Simulation summary

Q: What does HSE06 on r2SCAN+rVV10 geometries give for antipolar orthorhombic (Pbca) ZrO2 with Se on 1.56% of the anion sites (Zr₃₂O₆₃Se supercell, cell shape and volume relaxed to zero stress) (remark: not checked against measurements)?
A: The total energy relative to the ferroelectric orthorhombic phase (Pca21) is -10.2 meV per formula unit.